Calculated properties

r2SCAN predicts that crystalline Ti3Nb on top of ZrO2, with 4.5 O/nm² at the interface (remark: a learned potential made the glass) has a work function Φ of the detached electrode of 4.241 eV and an unrelaxed work of separation of 4.583 J m⁻².

r2SCAN gives largely disordered RuZr on top of HfSiO4, with 7 O/nm² at the interface (remark: a learned potential made the glass) a work function Φ of the detached electrode of 3.884 eV.

r2SCAN predicts that crystalline Pt3Cd on amorphous HfSiO4 with 7 O/nm² between them (remark: a learned potential made the glass) has a work function Φ of the detached electrode of 5.105 eV and an unrelaxed work of separation of 1.202 J m⁻².

r2SCAN gives largely disordered NiZr on top of HfSiO4 (remark: a learned potential made the glass) a work function Φ of the detached electrode of 3.363 eV and an unrelaxed work of separation of 2.700 J m⁻².

r2SCAN predicts that MoZn on top of HfSiO4 (remark: a learned potential made the glass) has a work function Φ of the detached electrode of 4.022 eV and an unrelaxed work of separation of 0.673 J m⁻².

r2SCAN gives crystalline W3Cr on top of ZrO2, with 4.5 O/nm² at the interface (remark: a learned potential made the glass) a work function Φ of the detached electrode of 5.373 eV and an unrelaxed work of separation of 2.824 J m⁻².

r2SCAN predicts that Au3Rh on top of ZrO2 (remark: a learned potential made the glass) has a work function Φ of the detached electrode of 5.122 eV and an unrelaxed work of separation of 0.859 J m⁻².

r2SCAN predicts that crystalline Ru3Cu on amorphous HfSiO4 with 7 O/nm² between them (remark: a learned potential made the glass) has a work function Φ of the detached electrode of 5.902 eV and an unrelaxed work of separation of 0.883 J m⁻².

r2SCAN gives crystalline Ru3Tc on top of HfO2, with 2 O/nm² at the interface (remark: a learned potential made the glass) a work function Φ of the detached electrode of 5.310 eV and an unrelaxed work of separation of 1.783 J m⁻².

r2SCAN gives crystalline Pb on top of HfO2 (remark: a learned potential made the glass) a work function Φ of the detached electrode of 3.821 eV and an unrelaxed work of separation of 0.334 J m⁻².

r2SCAN predicts that largely disordered Ca on top of HfO2, with 4.5 O/nm² at the interface (remark: a learned potential made the glass) has a work function Φ of the detached electrode of 3.283 eV.

r2SCAN predicts that crystalline Ta3AlN4 on top of Al2O3 (remark: a learned potential made the glass) has a work function Φ of the detached electrode of 4.012 eV and an unrelaxed work of separation of 1.892 J m⁻².